PBEsol on HSE06 geometries predicts that Mn on Ga's site next to a vacancy of Ga in wurtzite GaN (space group P63mc) (charge +2, spin 5/2, about Cs symmetry, nucleus: Mn with 4 N at 1.68 to 1.87 Å, part of the defect and with the most spin) (remark: not checked against measurements; a state with opposed spins is lower; the ground state is unsure; not a gapped ground state in this method; the sign means little, as η is near 1) has a ⁵⁵Mn quadrupole coupling constant CQ of 19.4 MHz.